Calculated properties

We ran rev-vdW-DF2 on SiH3OCH(CH3)2* → SiH2OCH(CH3)2* + H* on C49 TiSi2(021) (Si-terminated, a < c < b setting) (remark: not checked against measurements) and found that its surface reaction energy ΔE, each adsorbate in its own cell is -0.98 eV.
When the point defect Al_Zr in m-zirconia (net charge -1 e) is calculated with r2SCAN, the Al–O distance (7th nearest O atom) is 2.83 angstrom and the Al–O stretching force constant for the 7th nearest O atom is -1.6 eV/Å².
We ran rev-vdW-DF2 on the reaction C2H4* → CH2CH* + H* on Ru(0001) precovered with 9.8 CH per nm² (1.02 nm² cell) (remark: this method missed its lab check on clean surfaces' barriers) and found that its transition-state energy relative to the adsorbed reactant is 0.53 eV, its transition-state energy relative to the separately adsorbed products is 0.81 eV and its change in transition-state energy from the clean surface, with both energies relative to the gas is 0.60 eV.
When near-interface O vacancy in Al2O3/GaN(0001) (3.2 Å deep in a-Al2O3 on N-face GaN (000-1), interface 2, 3 Al neighbours) is calculated with TASK (remark: one site in one model; shallow levels aren't counted; includes a wider rearrangement of the stack; a lower structure may be missing), the stable charge state q at E_F = E_V (GaN) is 2 e and the stable charge state at the CBM of GaN is 0.00 e.
When H_i diffusion in orthorhombic dimolybdenum carbide (Pbcn, orthorhombic) is calculated with r2SCAN+rVV10 on rescaled r2SCAN geometries (remark: not checked against measurements), the classical energy barrier to three-dimensional migration (no ZPE) is 1.07 eV and the 3D diffusion barrier with r2SCAN zero-point correction is 1.13 eV.
We ran r2SCAN ΔSCF on r2SCAN+rVV10 geometries on an N atom (bonded to 2 C and Si) of intact adsorbed SiMe2(NMe2)2 on amorphous HfO2 with 6.7 OH per nm² (coverage 0.84 per nm²) (remark: its lab check passed, but had no case like this; one small patch, and a learned potential made the glass) and found that its E_B(N 1s) (adsorbate-free surface E_vac = 0, calibrated to one experimental line) is 403.25 eV.
We ran r2SCAN on Al solute atom at the [001] symmetric tilt Σ5 (210) grain boundary in face-centred cubic Ir (substitutional at an Ir site 3.7 Å from the GB plane, one solute per 0.83 nm²) (remark: this method missed its lab check) and found that its E_seg relative to a substitutional site in bulk Ir (negative if bound) is -0.03 eV.
When free-standing monolayer antimonene (buckled honeycomb) is calculated with dielectric-dependent range-separated hybrid r2SCAN, the calculated bandgap energy (E_g) is 2.53 eV.
We ran RPBE on rescaled r2SCAN geometries on a freestanding 0.75 nm (101) film of tetragonal copper dialuminide (I4/mcm, tetragonal) (12 atomic layers, Al termination top and bottom, bulk-truncated d_12(Al–Cu) = 0.34 Å, ordered H adatoms (4.3 nm⁻²) on the top face only) and found that its density of states at the Fermi energy per conductor atom is 0.397 states/(eV atom).
When one Cl2 molecule in SiO2 (amorphous, low density) is calculated with transition-state theory on r2SCAN on r2SCAN+rVV10 geometries (remark: not checked against measurements; the glass is a bond-switching model; may hold only below about 10^3 Pa; uncertain by an order of magnitude or more; a real film may be far more permeable), the 5-cell median of log₁₀ permeability at 25 °C in the dilute limit, with permeability in mol·m/(m²·s·Pa) is -20.4.
We ran r2SCAN-D4//ωB97X-D3(BJ) on the gas-phase dissociative electron attachment e⁻ + Mg(iPr-amd)2 → Mg(iPr-amd) + iPr-amd⁻ (iPr-amd: N,N'-diisopropylacetamidinato) (remark: not checked against measurements) and found that its thermodynamic threshold (T = 0 K) is 2.56 eV.
When the point defect Si_O in tetragonal perovskite barium titanate (at the 1b Wyckoff position with 2 Ti nearest neighbours, average distance 2.05 Å) is calculated with r2SCAN with HSE06 band edges (remark: the perfect host is probably unstable at 0 K; the host's gap is unsure), the ε(+2/+4) − E_v is 2.84 eV and the E_c − ε(+2/+4) is 0.47 eV.